adsorbate-free Si(001)-(2 × 1), reaction Si3H8(g) → SiH(SiH3)2* + H* (dissociative adsorption) at facing atoms of two dimer rows (bare Si and bare Si), in-plane supercell area of 2.36 nm² / RPBE//r²SCAN+rVV10 (remark: not checked against measurements; a state with two lone dangling bonds may have a lower, spin-polarized form) / energy change on forming the product from the separated reactants -1.30 eV
clean TiN(100), surface Ti atom (bonded to 5 N, and to O of the adsorbate; 0.2 Å above the adsorbate-free surface's top heavy atom) beside the adsorbed product of the step Ti(OiPr)4 → Ti(OiPr)3* + OiPr*, 0.86 nm⁻² coverage / RPBE ΔSCF on r²SCAN+rVV10 geometries (remark: its lab check passed, but had no case like this; not fully relaxed in its magnetic state; its calibration, in a metal, may not carry over; the product may have lower forms) / Ti 2p3/2 core-level binding energy (CLBE, Fermi-level reference, aligned to one measured peak) 455.20 eV
AlN, oxygen substituting for nitrogen paired with silicon substituting for aluminum, charge +1, spin 1/2, about Cs symmetry, nucleus: Al with 4 N at 1.88 to 1.91 Å, 2.99 Å from the atom with the most spin, mean of 2 alike / HSE06 (remark: this charge is never the stable one) / ²⁷Al C_Q 3.75 MHz / EFG asymmetry parameter η 0.35 / Voronoi spin population of the atom 0.008 electrons / s contribution to the site's PAW-sphere spin magnetisation 0.001 electrons / atomic p spin population ρ_p (PAW sphere) 0.002 electrons / d contribution to the site's PAW-sphere spin magnetisation 0.001 electrons
am-Ga2O3, H atom (neighbours Ga at 1.58 Å (which has 3 O), Ga at 1.73 Å (5 O); nearest O at 2.46 and 2.48 Å) at an O vacancy with one H 3.4 Å away (charge 0; as H on metal; the missing O was bonded to 3 Ga; the metals nearest to the vacant site are Ga at 2.2 Å, Ga at 2.4 Å, Ga at 2.6 Å, Ga at 3.1 Å and Ga at 3.3 Å) / HSE06 on r²SCAN geometries (remark: a learned potential made the glass; this form is never the stable one in HSE06) / atomic s spin population ρ_s in the PAW sphere 0.002 electrons
a shorted capacitor of wurtzite Zn0.67Mg0.33O (0001) between B-ended ZrB2(0001) electrodes, 8 cation planes thick, ordered alloy with zigzag chains of the rarer cation, AlB2-type ZrB2 strained to fit the film, abrupt single-domain model / RPBE on r²SCAN+rVV10 geometries (remark: not checked against measurements; carriers spilled into the film in r2SCAN+rVV10, so barriers and fields reflect a pinned band edge, not the interface) / E_z in the film (+z along the out-of-plane polarization) 11.8 MV/cm
amorphous In-Zn oxide (In:Zn = 1:1), O atom (bonded to 2 In and 2 Zn; 2.96 Å from the defect) at an O vacancy with one H 2.3 Å away (charge -1; as H on metal; the missing O was bonded to 1 In and 3 Zn; the metals nearest to the vacant site are In at 1.9 Å, Zn at 2.0 Å, Zn at 2.2 Å, Zn at 2.2 Å and In at 3.0 Å) / LAK on r²SCAN geometries (remark: such values missed their lab check; a learned potential made the glass; it may ionize in a larger cell; metals trap two of the electrons, and in HSE06 such forms are almost never as stable as charge +1) / ¹⁷O C_Q 2.77 MHz
tin at the Σ7 (0001) twist grain boundary in hexagonal close-packed ruthenium, solute swapped for a Ru atom 1.1 Å from the plane of the boundary, one per 1.33 nm² of boundary area / r2SCAN (remark: this method missed its lab check) / energy change on moving the solute from a substitutional site in bulk Ru to the segregation site -0.64 eV
CO on the hydroxylated (001) facet of monoclinic-phase ZrO2 bearing 7.5 bridging OH nm⁻², molecularly adsorbed at 0.93 per nm² / rev-vdW-DF2//r²SCAN+rVV10 (remark: not checked against measurements) / E_ads (negative for stable adsorption) -0.34 eV